Computed values

| Compound | Case | Theory | Remark | C_Q(⁶⁷Zn) [MHz] |
|---|---|---|---|---|
| amorphous InGaZnO4 | Zn atom (bonded to 5 O; to 4 O without the defect; 2.70 Å from the defect) at interstitial H (charge -1; as a hydroxyl; nearest metals Zn at 2.4 Å, Ga at 2.4 Å, Zn at 2.7 Å, In at 3.1 Å and In at 3.3 Å) | HSE06 on r²SCAN geometries | such values missed their lab check; a learned potential made the glass; metals trap two of the electrons, and in HSE06 such forms are almost never as stable as charge +1; includes a lasting rearrangement of the glass | -30.3 |